Relaxed structures from a DFT study of a Mo vacancy near the interface of amorphous HfO2 on monolayer MoS2

They can include metastable forms and reference structures, such as a clean host or a free molecule. Learned potentials proposed many of the starting structures, and made any amorphous part.

A periodic cell (H8Hf46Mo15O96S32, charge +1, net moment 1 μB), relaxed in r2SCAN+rVV10:
197
Lattice="12.6898 0 0 0 10.9897 0 0 0 19.6023" pbc="T T T"
S 4.401 1.505 1.516
S 7.577 1.494 1.527
S 2.779 4.151 1.534
S 5.959 4.23 1.509
S 9.141 4.235 1.532
S 12.303 4.206 1.542
S 1.236 6.873 1.526
S 4.325 7.001 1.516
S 7.54 6.984 1.495
S 2.912 9.813 1.467
S 5.996 9.774 1.508
S 1.176 1.415 1.557
S 10.738 1.474 1.579
S 10.768 7.011 1.551
S 9.182 9.755 1.553
S 0.228 9.367 2.721
Mo 5.942 6.075 3.047
Mo 4.407 8.871 3.046
Mo 2.831 0.578 3.086
Mo 5.979 0.586 3.081
Mo 9.143 0.57 3.117
Mo 1.195 3.273 3.109
Mo 4.394 3.311 3.088
Mo 7.546 3.336 3.076
Mo 10.702 3.329 3.118
Mo 2.755 5.989 3.053
Mo 12.309 6.015 3.123
Mo 9.122 6.08 3.066
Mo 7.531 8.814 3.057
Mo 12.266 0.643 3.185
Mo 10.645 8.804 3.154
S 5.962 4.268 4.629
S 9.104 4.272 4.648
S 1.2 6.909 4.598
S 4.337 7.006 4.586
S 7.514 6.988 4.611
S 2.823 9.71 4.561
S 5.971 9.739 4.636
S 9.061 9.698 4.646
S 1.213 1.463 4.684
S 4.403 1.487 4.655
S 7.539 1.512 4.652
S 10.666 1.525 4.716
S 2.799 4.2 4.655
S 12.302 4.203 4.675
S 10.685 6.959 4.657
S 12.336 9.722 4.664
H 8.979 10.101 6.736
H 11.18 7.401 7.118
O 11.891 10.571 7.142
O 2.514 2.005 7.199
H 9.116 3.361 7.17
O 12.11 2.512 7.29
H 6.325 5.386 7.435
O 12.11 7.481 7.365
O 9.171 10.782 7.388
O 6.744 6.26 7.538
Hf 10.764 1.149 7.578
O 1.616 4.734 7.595
O 3.664 6.587 7.622
O 5.35 3.837 7.778
O 4.328 9.765 7.802
O 9.033 2.751 7.923
O 1.917 9.759 7.936
O 5.194 1.053 8.247
Hf 3.122 0.486 8.305
Hf 1.067 2.823 8.332
Hf 3.622 4.694 8.273
O 11.039 4.945 8.325
Hf 12.676 9.256 8.392
O 7.595 8.945 8.467
Hf 0.121 5.787 8.557
Hf 3.27 8.195 8.615
Hf 6.613 2.549 8.659
Hf 6.001 10.172 8.845
O 1.3 7.501 9.023
O 7.524 0.64 9.255
O 1.043 1.07 9.271
Hf 7.233 7.008 9.252
O 9.141 6.391 9.421
O 10.729 8.801 9.398
Hf 9.127 10.017 9.423
O 10.557 0.637 9.461
O 7.511 4.351 9.544
O 2.99 3.154 9.566
Hf 9.64 4.357 9.609
O 5.323 8.058 9.558
O 0.6 4.224 9.878
O 3.738 5.503 10.154
O 3.183 0.144 10.307
O 0.456 9.676 10.341
O 12.227 6.51 10.441
O 5.97 2.504 10.519
O 11.154 3.144 10.572
O 3.074 8.251 10.739
O 8.469 8.5 10.848
O 5.81 10.541 10.775
Hf 10.244 7.309 10.942
O 8.59 2.612 11.013
O 6.523 6.185 11.075
Hf 1.184 0.489 11.177
Hf 0.9 7.913 11.167
Hf 10.344 1.529 11.335
Hf 4.643 6.943 11.285
O 8.91 10.897 11.319
Hf 7.13 1.028 11.428
Hf 2.985 3.947 11.444
O 10.292 5.296 11.376
Hf 6.881 4.127 11.552
Hf 12.238 4.631 11.631
Hf 4.06 10.164 11.855
O 1.55 5.375 11.955
O 1.818 2.265 12.08
O 11.67 8.235 12.125
O 12.081 0.722 12.212
O 4.924 4.21 12.282
O 5.256 8.571 12.477
O 2.09 10.207 12.474
Hf 8.3 9.264 12.765
O 4.57 0.601 13.044
O 6.897 2.401 13.04
O 8.232 4.65 13.033
O 9.32 7.359 12.988
O 1.544 7.848 13.021
O 3.795 6.513 13.127
O 7.165 10.842 13.178
O 9.848 1.662 13.311
O 12.344 3.54 13.365
O 9.992 9.8 13.535
O 12.234 6.116 13.635
O 2.829 3.982 13.677
Hf 1.832 6.037 13.978
Hf 1.365 2.559 14.135
Hf 11.105 7.907 14.06
Hf 11.222 0.323 14.152
O 6.066 5.924 14.192
Hf 8.58 2.992 14.286
Hf 5.064 7.715 14.325
Hf 5.939 0.865 14.444
Hf 4.687 4.434 14.44
Hf 8.1 6.259 14.394
O 7.229 8.29 14.388
Hf 1.646 9.42 14.374
O 12.297 9.553 14.56
O 1.752 0.508 14.662
O 3.605 9.08 14.825
O 4.839 2.478 15.142
O 10.042 6.145 15.134
Hf 11.614 4.752 15.164
O 0.983 4.533 15.314
O 12.492 1.729 15.356
O 1.425 7.502 15.368
O 7.57 1.76 15.539
O 10.232 3.244 15.468
O 7.86 4.506 15.519
O 3.486 5.796 15.466
O 5.759 10.284 15.67
O 10.227 0.512 15.83
O 9.966 8.693 15.893
O 2.313 2.565 16.107
O 12.039 6.539 16.386
O 5.292 7.776 16.354
O 7.898 6.916 16.483
O 5.337 4.482 16.611
Hf 7.13 8.88 16.57
O 1.69 9.648 16.636
Hf 1.327 0.691 16.713
Hf 3.942 9.487 16.837
Hf 11.272 2.068 17.042
Hf 4.282 2.429 17.103
Hf 10.225 7.088 17.106
O 11.882 4.07 17.159
Hf 0.878 7.706 17.235
O 8.128 10.498 17.196
O 3.39 0.503 17.299
Hf 1.275 3.96 17.284
Hf 7.24 5.055 17.33
O 12.123 0.1 17.425
Hf 3.852 5.965 17.439
Hf 10.313 10.156 17.369
Hf 7.796 1.532 17.505
O 1.675 5.898 17.847
O 3.116 7.891 17.796
O 5.852 1.538 17.932
O 11.674 8.437 17.942
O 0.595 2.194 18.018
O 3.299 3.971 18.059
O 5.704 9.407 18.139
O 9.795 1.263 18.216
O 7.863 3.42 18.154
O 9.223 5.642 18.238
O 9.037 8.482 18.293
O 5.711 6.108 18.524
H 5.899 10.289 18.492
H 9.602 4.828 18.59
H 5.87 6.976 18.917
H 8.914 8.223 19.21

A periodic cell (H8Hf46Mo15O96S32, charge +1, net moment 1 μB), relaxed in r2SCAN+rVV10:
197
Lattice="12.6898 0 0 0 10.9897 0 0 0 19.6023" pbc="T T T"
S 4.353 1.51 1.529
S 7.552 1.527 1.535
S 2.733 4.192 1.521
S 12.258 4.191 1.538
S 5.937 4.265 1.499
S 9.116 4.257 1.539
S 1.139 6.849 1.463
S 4.287 7.035 1.502
S 7.51 7.025 1.492
S 10.713 7.041 1.519
S 2.88 9.8 1.501
S 5.984 9.813 1.515
S 9.146 9.796 1.546
S 1.163 1.432 1.595
S 10.713 1.504 1.603
S 0.18 9.437 2.638
Mo 5.911 6.116 3.036
Mo 4.377 8.914 3.021
Mo 5.956 0.624 3.09
Mo 9.115 0.601 3.128
Mo 1.166 3.305 3.116
Mo 4.363 3.356 3.066
Mo 7.518 3.37 3.08
Mo 10.673 3.361 3.139
Mo 2.72 6.033 3.051
Mo 12.278 6.043 3.051
Mo 9.089 6.108 3.06
Mo 7.508 8.85 3.063
Mo 10.605 8.828 3.144
Mo 2.814 0.614 3.16
Mo 12.248 0.68 3.201
S 1.209 6.992 4.548
S 2.78 4.243 4.639
S 5.927 4.313 4.617
S 4.302 7.048 4.571
S 7.483 7.019 4.608
S 10.671 6.982 4.628
S 9.04 9.726 4.647
S 12.326 9.711 4.615
S 2.819 9.817 4.616
S 5.936 9.771 4.641
S 1.171 1.514 4.723
S 7.512 1.549 4.662
S 4.403 1.57 4.659
S 10.636 1.555 4.733
S 9.069 4.311 4.658
S 12.286 4.278 4.672
H 8.99 10.093 6.741
H 11.196 7.391 7.1
O 11.9 10.561 7.129
O 2.524 2 7.2
H 9.13 3.353 7.172
O 12.12 2.508 7.29
H 6.335 5.379 7.434
O 12.122 7.473 7.358
O 9.181 10.776 7.392
O 6.754 6.253 7.539
Hf 10.777 1.141 7.579
O 1.627 4.729 7.597
O 3.675 6.58 7.623
O 5.36 3.83 7.777
O 4.336 9.758 7.805
O 9.046 2.743 7.925
O 1.925 9.753 7.937
O 5.203 1.046 8.247
Hf 3.131 0.48 8.306
Hf 1.076 2.819 8.334
Hf 3.632 4.688 8.274
O 11.048 4.94 8.325
Hf 12.683 9.249 8.386
O 7.605 8.938 8.468
Hf 0.13 5.782 8.556
Hf 3.278 8.189 8.615
Hf 6.623 2.542 8.66
Hf 6.01 10.165 8.846
O 1.307 7.497 9.021
O 7.533 0.633 9.256
O 1.051 1.064 9.27
Hf 7.242 7.001 9.252
O 9.149 6.384 9.422
O 10.738 8.793 9.395
Hf 9.137 10.011 9.424
O 10.57 0.628 9.462
O 7.52 4.343 9.544
O 2.999 3.147 9.567
Hf 9.65 4.35 9.61
O 5.332 8.052 9.558
O 0.607 4.219 9.877
O 3.747 5.496 10.156
O 3.191 0.139 10.308
O 0.462 9.671 10.337
O 12.237 6.504 10.442
O 5.979 2.497 10.52
O 11.163 3.136 10.572
O 3.082 8.245 10.738
O 8.478 8.493 10.849
O 5.817 10.535 10.775
Hf 10.254 7.302 10.942
O 8.599 2.605 11.014
O 6.531 6.178 11.075
Hf 1.191 0.482 11.177
Hf 0.907 7.91 11.165
Hf 10.353 1.522 11.336
Hf 4.652 6.938 11.284
O 8.919 10.891 11.319
Hf 7.139 1.022 11.428
Hf 2.995 3.94 11.446
O 10.302 5.29 11.376
Hf 6.89 4.12 11.553
Hf 12.247 4.624 11.632
Hf 4.067 10.158 11.856
O 1.558 5.365 11.957
O 1.826 2.258 12.08
O 11.678 8.23 12.124
O 12.09 0.715 12.214
O 4.934 4.202 12.283
O 5.263 8.565 12.478
O 2.096 10.199 12.472
Hf 8.309 9.257 12.766
O 4.577 0.594 13.047
O 6.907 2.394 13.041
O 8.242 4.643 13.034
O 9.329 7.353 12.988
O 1.552 7.841 13.02
O 3.803 6.506 13.124
O 7.173 10.835 13.178
O 9.857 1.655 13.312
O 12.352 3.533 13.366
O 9.999 9.794 13.537
O 12.243 6.11 13.637
O 2.838 3.974 13.679
Hf 1.841 6.03 13.978
Hf 1.374 2.552 14.135
Hf 11.114 7.901 14.06
Hf 11.23 0.317 14.155
O 6.076 5.917 14.191
Hf 8.589 2.986 14.288
Hf 5.071 7.706 14.325
Hf 5.948 0.858 14.444
Hf 4.697 4.426 14.44
Hf 8.109 6.253 14.395
O 7.237 8.283 14.388
Hf 1.654 9.413 14.374
O 12.305 9.546 14.56
O 1.76 0.501 14.662
O 3.613 9.073 14.824
O 4.849 2.471 15.143
O 10.051 6.139 15.136
Hf 11.623 4.745 15.166
O 0.992 4.525 15.314
O 12.501 1.722 15.359
O 1.431 7.495 15.368
O 7.578 1.754 15.54
O 10.24 3.238 15.47
O 7.869 4.5 15.52
O 3.497 5.793 15.464
O 5.768 10.278 15.672
O 10.235 0.507 15.833
O 9.976 8.686 15.894
O 2.322 2.557 16.107
O 12.048 6.529 16.391
O 5.3 7.77 16.353
O 7.906 6.91 16.484
O 5.345 4.476 16.611
Hf 7.138 8.873 16.571
O 1.699 9.642 16.636
Hf 1.336 0.684 16.714
Hf 3.951 9.48 16.837
Hf 11.282 2.061 17.045
Hf 4.291 2.421 17.104
Hf 10.234 7.082 17.108
O 11.893 4.061 17.16
Hf 0.888 7.699 17.237
O 8.137 10.492 17.196
O 3.399 0.495 17.298
Hf 1.286 3.951 17.284
Hf 7.248 5.049 17.33
O 12.131 0.093 17.427
Hf 3.861 5.959 17.437
Hf 10.322 10.148 17.37
Hf 7.805 1.526 17.507
O 1.689 5.89 17.84
O 3.124 7.885 17.796
O 5.861 1.532 17.935
O 11.683 8.431 17.942
O 0.607 2.186 18.023
O 3.31 3.962 18.06
O 5.713 9.397 18.141
O 9.804 1.256 18.221
O 7.871 3.414 18.154
O 9.231 5.634 18.237
O 9.048 8.477 18.294
O 5.718 6.105 18.523
H 5.908 10.277 18.499
H 9.611 4.82 18.588
H 5.876 6.974 18.914
H 8.927 8.22 19.212

A periodic cell (H8Hf46Mo15O96S32, charge +1, net moment 1 μB), relaxed in r2SCAN+rVV10:
197
Lattice="12.6898 0 0 0 10.9897 0 0 0 19.6023" pbc="T T T"
S 4.311 1.591 1.526
S 7.504 1.603 1.534
S 2.691 4.262 1.52
S 5.889 4.334 1.504
S 9.067 4.327 1.548
S 1.095 6.917 1.461
S 4.241 7.109 1.48
S 7.464 7.089 1.491
S 10.665 7.085 1.528
S 2.845 9.899 1.478
S 5.939 9.888 1.505
S 9.091 9.864 1.529
S 1.127 1.524 1.581
S 10.66 1.587 1.591
S 12.212 4.277 1.554
S 0.041 9.559 2.412
Mo 2.658 6.118 3.024
Mo 5.858 6.19 3.031
Mo 4.323 8.99 3
Mo 5.91 0.696 3.084
Mo 9.07 0.669 3.118
Mo 1.126 3.379 3.118
Mo 4.315 3.431 3.071
Mo 7.469 3.44 3.088
Mo 10.624 3.425 3.146
Mo 12.234 6.116 3.086
Mo 9.038 6.173 3.072
Mo 7.461 8.92 3.054
Mo 10.546 8.879 3.124
Mo 2.774 0.688 3.151
Mo 12.211 0.773 3.176
S 12.357 9.742 4.464
S 2.735 4.333 4.635
S 5.875 4.391 4.62
S 1.14 7.034 4.59
S 4.24 7.13 4.551
S 7.424 7.095 4.608
S 10.613 7.059 4.645
S 5.886 9.838 4.627
S 8.998 9.798 4.632
S 2.77 9.89 4.61
S 1.126 1.583 4.717
S 4.357 1.64 4.656
S 7.466 1.613 4.66
S 10.594 1.605 4.728
S 12.233 4.33 4.68
S 9.02 4.375 4.669
H 8.982 10.07 6.74
H 11.194 7.369 7.111
O 11.922 10.534 7.096
O 2.536 1.976 7.191
H 9.144 3.327 7.166
O 12.133 2.486 7.278
H 6.353 5.353 7.424
O 12.124 7.448 7.356
O 9.201 10.747 7.386
O 6.775 6.226 7.527
Hf 10.799 1.109 7.564
O 1.641 4.705 7.592
O 3.694 6.554 7.615
O 5.375 3.804 7.768
O 4.35 9.734 7.795
O 9.06 2.716 7.918
O 1.939 9.729 7.925
O 5.218 1.021 8.236
Hf 3.145 0.456 8.296
Hf 1.089 2.796 8.326
Hf 3.647 4.662 8.266
O 11.062 4.915 8.316
Hf 0.006 9.227 8.367
Hf 0.143 5.758 8.547
O 7.62 8.914 8.457
Hf 6.64 2.517 8.649
Hf 3.291 8.164 8.602
Hf 6.023 10.14 8.837
O 1.32 7.475 9.007
O 7.547 0.608 9.246
Hf 7.258 6.976 9.241
O 1.062 1.04 9.259
O 10.591 0.6 9.449
O 9.165 6.36 9.413
O 10.753 8.769 9.384
Hf 9.152 9.985 9.416
O 7.535 4.319 9.534
O 5.348 8.027 9.546
O 3.012 3.121 9.559
Hf 9.665 4.324 9.6
O 0.619 4.194 9.868
O 3.764 5.468 10.148
O 3.204 0.115 10.298
O 0.474 9.65 10.321
O 12.254 6.481 10.434
O 5.995 2.472 10.509
O 11.177 3.111 10.564
O 3.096 8.22 10.724
O 8.493 8.468 10.839
O 5.83 10.511 10.766
Hf 10.269 7.277 10.932
O 8.614 2.579 11.003
O 6.546 6.153 11.065
Hf 1.204 0.458 11.165
Hf 0.921 7.892 11.153
Hf 10.368 1.496 11.325
Hf 4.666 6.915 11.271
O 8.935 10.866 11.309
Hf 7.155 0.997 11.418
Hf 3.012 3.913 11.439
O 10.317 5.266 11.366
Hf 6.906 4.095 11.543
Hf 12.262 4.599 11.624
Hf 4.081 10.134 11.847
O 1.574 5.333 11.95
O 1.841 2.232 12.071
O 11.692 8.209 12.115
O 12.104 0.69 12.204
O 4.951 4.172 12.276
O 5.275 8.54 12.468
O 2.108 10.171 12.459
Hf 8.323 9.232 12.756
O 4.589 0.57 13.038
O 6.923 2.368 13.031
O 8.257 4.619 13.025
O 9.345 7.328 12.979
O 1.566 7.814 13.008
O 3.817 6.479 13.11
O 7.186 10.809 13.166
O 9.872 1.632 13.301
O 12.366 3.507 13.358
O 10.012 9.77 13.529
O 12.257 6.085 13.627
O 2.855 3.947 13.671
Hf 1.856 6.005 13.967
Hf 11.243 0.293 14.145
Hf 1.389 2.527 14.126
Hf 11.129 7.877 14.05
O 6.091 5.891 14.18
Hf 8.605 2.962 14.279
Hf 5.082 7.677 14.314
Hf 5.963 0.834 14.434
Hf 4.713 4.4 14.431
Hf 8.124 6.229 14.386
O 7.25 8.258 14.377
Hf 1.668 9.387 14.364
O 12.319 9.523 14.55
O 1.775 0.475 14.651
O 3.628 9.049 14.813
O 4.866 2.446 15.136
O 10.066 6.116 15.127
Hf 11.638 4.721 15.157
O 12.516 1.696 15.35
O 1.008 4.5 15.304
O 1.444 7.471 15.357
O 7.594 1.729 15.53
O 10.255 3.213 15.461
O 7.884 4.477 15.512
O 3.516 5.772 15.451
O 5.783 10.257 15.665
O 10.25 0.483 15.825
O 9.993 8.662 15.886
O 2.338 2.531 16.097
O 5.315 7.746 16.341
O 12.064 6.503 16.385
O 7.922 6.889 16.477
O 5.361 4.454 16.603
Hf 7.15 8.85 16.56
O 1.714 9.616 16.625
Hf 1.351 0.658 16.703
Hf 3.966 9.455 16.827
Hf 11.298 2.036 17.036
Hf 4.306 2.394 17.097
Hf 10.252 7.059 17.1
O 11.909 4.035 17.151
Hf 0.906 7.672 17.229
O 8.151 10.466 17.189
O 3.415 0.47 17.288
Hf 1.303 3.925 17.273
Hf 7.262 5.027 17.322
O 12.147 0.068 17.419
Hf 3.875 5.933 17.427
Hf 10.338 10.123 17.362
Hf 7.82 1.502 17.496
O 1.71 5.863 17.823
O 3.139 7.861 17.785
O 5.878 1.507 17.928
O 11.702 8.407 17.934
O 0.622 2.16 18.012
O 7.886 3.391 18.144
O 3.326 3.935 18.052
O 5.729 9.365 18.133
O 9.819 1.23 18.213
O 9.247 5.612 18.229
O 9.074 8.456 18.294
O 5.73 6.086 18.515
H 5.926 10.242 18.498
H 9.626 4.796 18.576
H 5.886 6.957 18.903
H 8.96 8.194 19.212

A periodic cell (H8Hf46Mo15O96S32, charge +2), relaxed in r2SCAN+rVV10:
197
Lattice="12.6898 0 0 0 10.9897 0 0 0 19.6023" pbc="T T T"
S 10.978 6.755 1.427
S 12.435 9.573 1.409
S 7.737 1.309 1.511
S 10.94 1.302 1.49
S 9.354 4.03 1.493
S 12.584 3.996 1.495
S 7.733 6.794 1.513
S 9.28 9.582 1.496
S 1.472 1.279 1.575
S 4.633 1.323 1.598
S 3.051 4.023 1.61
S 6.166 4.062 1.57
S 6.14 9.546 1.61
S 4.571 6.832 1.665
S 3.038 9.61 1.667
S 1.497 7.096 2.146
Mo 10.957 8.67 2.909
Mo 9.364 5.895 3.019
Mo 3.075 0.394 3.148
Mo 6.212 0.395 3.143
Mo 9.341 0.405 3.052
Mo 12.494 0.388 3.08
Mo 1.439 3.131 3.145
Mo 7.781 3.134 3.074
Mo 10.954 3.132 3.055
Mo 12.444 5.747 3.075
Mo 6.208 5.895 3.144
Mo 7.782 8.606 3.093
Mo 4.631 3.12 3.179
Mo 3.149 5.752 3.215
Mo 4.64 8.679 3.274
S 1.398 7.035 4.244
S 10.946 6.823 4.543
S 12.562 9.584 4.499
S 10.905 1.318 4.609
S 9.376 4.075 4.602
S 9.435 9.528 4.558
S 1.399 1.253 4.664
S 4.645 1.289 4.742
S 7.812 1.327 4.659
S 6.253 4.045 4.688
S 12.506 4.018 4.673
S 7.836 6.794 4.654
S 6.307 9.561 4.729
S 3.032 3.977 4.776
S 4.654 6.765 4.782
S 3.127 9.539 4.751
H 9.1 10.092 6.704
H 11.164 7.459 7.06
O 2.437 2.056 7.173
H 9.047 3.425 7.163
O 11.84 10.651 7.184
O 12.034 2.582 7.261
O 12.09 7.532 7.319
O 9.11 10.825 7.328
H 6.258 5.452 7.433
O 6.666 6.335 7.513
Hf 10.698 1.203 7.578
O 1.542 4.795 7.562
O 3.569 6.662 7.582
O 5.275 3.91 7.756
O 4.264 9.828 7.791
O 8.95 2.809 7.91
O 1.859 9.815 7.935
O 5.122 1.12 8.235
Hf 3.054 0.549 8.304
Hf 0.992 2.884 8.315
Hf 3.55 4.766 8.261
O 10.969 5.011 8.316
Hf 12.613 9.31 8.384
O 7.524 9.001 8.461
Hf 0.053 5.847 8.558
Hf 3.205 8.255 8.62
Hf 6.541 2.614 8.65
Hf 5.937 10.237 8.834
O 1.239 7.553 9.028
O 7.46 0.702 9.226
Hf 7.158 7.067 9.245
O 0.978 1.141 9.263
O 9.066 6.45 9.413
O 10.659 8.854 9.372
Hf 9.056 10.074 9.407
O 10.472 0.703 9.455
O 2.921 3.221 9.538
O 7.431 4.42 9.53
O 5.246 8.113 9.55
Hf 9.565 4.419 9.603
O 0.538 4.283 9.866
O 3.659 5.578 10.133
O 3.112 0.208 10.3
O 0.388 9.737 10.333
O 12.152 6.569 10.435
O 5.897 2.566 10.507
O 11.085 3.206 10.56
O 3.006 8.314 10.746
O 8.402 8.564 10.837
O 5.741 10.607 10.763
Hf 10.171 7.369 10.934
O 8.516 2.679 10.999
O 6.451 6.25 11.071
Hf 1.109 0.549 11.172
Hf 0.828 7.973 11.165
Hf 10.269 1.593 11.329
Hf 4.568 6.998 11.293
O 8.835 10.959 11.304
Hf 7.06 1.092 11.42
Hf 2.9 4.01 11.427
O 10.217 5.355 11.368
Hf 6.801 4.192 11.542
Hf 12.164 4.692 11.624
Hf 3.988 10.223 11.845
O 1.478 5.445 11.943
O 1.742 2.332 12.068
O 11.595 8.298 12.116
O 12.007 0.785 12.206
O 4.839 4.292 12.264
O 5.189 8.634 12.47
O 2.019 10.275 12.471
Hf 8.227 9.329 12.757
O 4.492 0.657 13.042
O 6.816 2.465 13.028
O 8.149 4.712 13.025
O 9.244 7.423 12.98
O 1.464 7.914 13.021
O 3.72 6.586 13.142
O 7.092 10.908 13.171
O 9.77 1.723 13.303
O 12.27 3.602 13.358
O 9.92 9.864 13.527
O 12.156 6.176 13.619
O 2.749 4.048 13.665
Hf 1.756 6.101 13.973
Hf 11.148 0.384 14.144
Hf 1.291 2.623 14.131
Hf 11.031 7.969 14.052
O 5.983 5.992 14.197
Hf 8.499 3.054 14.278
Hf 4.999 7.795 14.326
Hf 5.859 0.925 14.438
Hf 4.604 4.501 14.433
Hf 8.018 6.319 14.382
O 7.155 8.357 14.386
Hf 1.575 9.487 14.371
O 12.223 9.613 14.562
O 1.677 0.575 14.664
O 3.532 9.148 14.832
O 4.762 2.545 15.138
Hf 11.534 4.814 15.147
O 9.958 6.2 15.123
O 0.901 4.601 15.312
O 12.417 1.795 15.356
O 1.366 7.564 15.368
O 7.489 1.825 15.533
O 10.153 3.307 15.459
O 7.776 4.563 15.514
O 3.391 5.835 15.479
O 5.686 10.347 15.676
O 10.153 0.576 15.825
O 9.869 8.76 15.887
O 2.234 2.636 16.11
O 11.953 6.63 16.351
O 5.219 7.84 16.361
O 7.815 6.967 16.47
O 5.251 4.543 16.623
Hf 7.065 8.942 16.574
O 1.611 9.715 16.639
Hf 1.248 0.759 16.714
Hf 3.87 9.554 16.843
Hf 11.19 2.139 17.035
Hf 4.199 2.504 17.099
Hf 10.127 7.143 17.085
O 11.795 4.149 17.155
Hf 0.789 7.777 17.219
O 8.05 10.576 17.198
O 3.311 0.571 17.303
Hf 1.187 4.035 17.282
Hf 7.154 5.116 17.322
O 12.039 0.166 17.428
Hf 3.769 6.031 17.439
Hf 10.224 10.224 17.359
Hf 7.713 1.605 17.498
O 3.039 7.955 17.807
O 5.769 1.619 17.941
O 1.569 5.977 17.883
O 11.564 8.491 17.944
O 0.51 2.268 18.02
O 3.207 4.045 18.075
O 9.714 1.341 18.213
O 7.784 3.491 18.163
O 9.14 5.708 18.247
O 5.633 9.469 18.154
O 8.899 8.529 18.251
O 5.628 6.18 18.545
H 5.831 10.351 18.506
H 9.517 4.878 18.562
H 5.783 7.083 18.853
H 8.747 8.254 19.159
